We ran PBEsol on SrCdAsBr in #25 and found that its minimum optical phonon frequency ω_min at the Γ point (imaginary modes negative) is 38.30 cm-1. When a two-dimensional structure of ordered W₀.₅Mo₀.₅S₂ (+0.8% uniaxial strain along the shortest lattice vector) is calculated with GFN1-xTB (tight binding), the minimum optical phonon frequency ω_min at the Γ point (imaginary modes negative) is 115.0 cm-1. When Al2PBi in R-3m is calculated with revPBE+D3(BJ), the minimum optical phonon frequency ω_min at the Γ point (imaginary modes negative) is 97.05 cm-1. When MgCuZn₂ in #225 is calculated with PBEsol, the minimum optical phonon frequency ω_min at the Γ point (imaginary modes negative) is 128.8 cm-1. We ran PET-OMat-S (machine-learned potential) on ordered Sc₀.₅Al₀.₅N in #166 and found that its minimum optical phonon frequency ω_min at the Γ point (imaginary modes negative) is 158.9 cm-1. We ran PET-OMat-S (machine-learned potential) on Pb2ZnSeTe2 in I4mm and found that its minimum optical phonon frequency ω_min at the Γ point (imaginary modes negative) is -94.05 cm-1. We ran PBEsol on ordered Ge₀.₅Sn₀.₅O₂ in #65 (+3% strain along [010], no Poisson relaxation) and found that its minimum optical phonon frequency ω_min at the Γ point (imaginary modes negative) is 122.9 cm-1. When ordered AlP₀.₅As₀.₅ in #8 is calculated with PET-OMat-S (machine-learned potential), the minimum optical phonon frequency ω_min at the Γ point (imaginary modes negative) is 68.33 cm-1. We ran PBE on MoGe in #198 (in the unit cell of RuGe) and found that its minimum optical phonon frequency ω_min at the Γ point (imaginary modes negative) is 121.1 cm-1. We ran MACE-MPA-0 (machine-learned potential) on BaCaNb₂O₆ in #99 and found that its minimum optical phonon frequency ω_min at the Γ point (imaginary modes negative) is 99.15 cm-1. When In₃Ga₃P₄Sb₂ in #156 is calculated with PET-OMat-S (machine-learned potential), the minimum optical phonon frequency ω_min at the Γ point (imaginary modes negative) is 25.89 cm-1. We ran PBE on B1 LiH (+3% strain along [110], no Poisson relaxation) and found that its minimum optical phonon frequency ω_min at the Γ point (imaginary modes negative) is 529.0 cm-1. When LiAgCl₂ in #166 is calculated with SevenNet-0 (machine-learned potential), the minimum optical phonon frequency ω_min at the Γ point (imaginary modes negative) is 54.46 cm-1. When Al4As3P in P3m1 is calculated with PBEsol, the minimum optical phonon frequency ω_min at the Γ point (imaginary modes negative) is 57.44 cm-1. When rutile TiO₂ in #136 (ε_biax = +1.5% in the (001) plane, all other strains zero) is calculated with r2SCAN, the minimum optical phonon frequency ω_min at the Γ point (imaginary modes negative) is 18.72 cm-1. When CdAl₂SnO₆ in #164 is calculated with LDA, the minimum optical phonon frequency ω_min at the Γ point (imaginary modes negative) is 69.51 cm-1. We ran r²SCAN+rVV10 on MoSeTe in #187 (sheared by +4.5% between the [112̄0] and [0001] axes) and found that its minimum optical phonon frequency ω_min at the Γ point (imaginary modes negative) is 19.76 cm-1. We ran PBE on Sn₂CO₆ in #21 and found that its minimum optical phonon frequency ω_min at the Γ point (imaginary modes negative) is -169.5 cm-1. We ran MACE-MPA-0 (machine-learned potential) on CdCo₆Ge₆ in #191 and found that its minimum optical phonon frequency ω_min at the Γ point (imaginary modes negative) is -47.84 cm-1. We ran PBE on GaP in #166 (ε_biax = -2.4% in the (101̄0) plane, all other strains zero) and found that its minimum optical phonon frequency ω_min at the Γ point (imaginary modes negative) is 66.01 cm-1. When Ga₂AlAs₃ in #44 (in the unit cell of Ga₂AlP₃) is calculated with PET-OMat-S (machine-learned potential), the minimum optical phonon frequency ω_min at the Γ point (imaginary modes negative) is 58.84 cm-1. When In₂Ga₂N₃As in #25 is calculated with GFN1-xTB (tight binding), the minimum optical phonon frequency ω_min at the Γ point (imaginary modes negative) is 44.86 cm-1. We ran PET-OMat-S (machine-learned potential) on Mn₄InAlC₂ in #187 and found that its minimum optical phonon frequency ω_min at the Γ point (imaginary modes negative) is 76.08 cm-1. We ran PBEsol on Ca2ZnN2 in I4/mmm (on the lattice of Sr2ZnN2) and found that its minimum optical phonon frequency ω_min at the Γ point (imaginary modes negative) is 77.99 cm-1.